Calculations on Se on O's site in HfSiO4 (space group I41/amd) with r2SCAN meta-GGA yield a Se–Si nearest-neighbour bond length for charge +1 of 2.14 Å, a displacement of Se from the lattice site in charge state +1 of 0.45 Å, a Se–Si nearest-neighbour bond length for charge 0 of 2.08 Å, a displacement of Se from the lattice site in charge state 0 of 0.43 Å, a Se–Si nearest-neighbour bond length for charge -2 of 2.40 Å and a displacement of Se from the lattice site in charge state -2 of 0.31 Å.